Crystal  Space group  Case  Theory  Remark  Result
CdBeSSe  P3m1, trigonal  -  GGA-PBE  -  electron effective mass m* 0.17 m₀
CoCuGeSi  Pmc2_1, orthorhombic  -  GGA-PBEsol  -  atomic volume 13 Å^3/atom
Al5InSb6  P31m, trigonal  -  HSE06@PBE  -  calculated lowest direct band-gap energy E_dir 1.498 eV
TaMoS2Se2  P-6m2  +3% biaxial strain in the (0001) plane  LDA  doubtful: the average over energy may be far from the value at the Fermi level itself, and can even change the other way  density of electronic states g(E) within roughly 0.2 eV on either side of the Fermi level 0.444 states/eV per atom